Simulation summary

According to SevenNet-l3i5 (machine-learned potential), Ru2RhNi2Ga5 in R-3m, rhombohedral (remark: without LO-TO splitting) has a highest zone-center phonon of 231 cm⁻¹.